At the HSE level, C₂₈H₂₄N₂S₂ (P1̄, #2) shows a calculated band gap of 2.7 eV.
At the r²SCAN level, ZrCuGeSb (P4/nmm, #129) shows a calculated band gap of 0.0 eV.
At the HSE level, Fr₂AgAs (Cmcm, #63) shows a calculated band gap of 1.3 eV.
At the HSE level, Sr₂InGeS₅ (Cmc2₁, #36) shows a calculated band gap of 0.0 eV.
According to HSE, CsAgCdCl₄ (P2₁/m, #11) has a calculated band gap of 3.8 eV.
According to r2SCAN+rVV10, Pa2I8Cl (C2/m) has a calculated band gap of 0.4 eV.
At the r2SCAN+rVV10 level, In₂Ga₃As₃S₃ (Pmm2, #25) shows a calculated band gap of 1.3 eV.
According to HSE, SrCuPS₄ (I4̄, #82) has a calculated band gap of 3.1 eV.
According to HSE, TlSr₂RuO₆ (C2/m, #12) has a calculated band gap of 1.8 eV.
According to HSE, BiMgInBr₆ (P3̄1c, #163) has a calculated band gap of 3.0 eV.
According to r²SCAN, Zr₆CuAs₂ (P6̄2m, #189) has a calculated band gap of 0.0 eV.
According to HSE, TlHgZrF₇ (Cmcm, #63) has a calculated band gap of 5.4 eV.
At the HSE level, Ca2TbUO6 (R3) (remark: 4f levels left out) shows a calculated band gap of 4.0 eV.
According to r2SCAN+rVV10, Ac4CoBr5 (Immm) has a calculated band gap of 0.0 eV.
According to r²SCAN, Y4Mn7Ge6 (Im-3m) has a calculated band gap of 0.0 eV.
According to HSE, C₁₇H₁₁Cl₂CuN₃ (P1̄, #2) has a calculated band gap of 3.0 eV.
According to HSE, NaTlPtO4 (Imma) has a calculated band gap of 2.3 eV.
According to HSE, Fe₂Te₃Se (Pm, #6) has a calculated band gap of 0.0 eV.
At the HSE level, titanium oxysulfate (Pnma, #62) shows a calculated band gap of 3.7 eV.
According to HSE, C₁₃H₂₈N₂O₁₃ (P1, #1) has a calculated band gap of 7.0 eV.
At the r²SCAN level, Ca₃Au₂Ga₇ (R3̄m, #166) shows a calculated band gap of 0.0 eV.
According to HSE, Am₂Ti₂O₅S₂ (I4/mmm, #139) has a calculated band gap of 0.8 eV.
According to HSE, vacancy-ordered double perovskite Cs2CrI6 (Fm-3m) has a calculated band gap of 0.0 eV.
At the HSE level, distrontium germanide (P6₃/mmc, #194) shows a calculated band gap of 0.0 eV.